* zirconium(III) nitride (ZrN) (No. 225), under a constant hydrostatic pressure of 4 GPa, in tension along [111], other stresses relaxed, stress and strain counted from the hydrostatic state: r2SCAN (remark: past the first instability in r2SCAN) distance between the Zr-N neighbours that the load stretches most (at 22.5% tensile strain) 2.407 Å, distance between the Zr-N neighbours that the load stretches most (at 25% tensile strain) 2.427 Å, distance between the Zr-N neighbours that the load stretches most (at 27.5% tensile strain) 2.448 Å, distance between the Zr-N neighbours that the load stretches most (at 30% tensile strain) 2.469 Å, distance between the Zr-N neighbours that the load stretches most (at 32.5% tensile strain) 2.491 Å, distance between the Zr-N neighbours that the load stretches most (at 35% tensile strain) 2.514 Å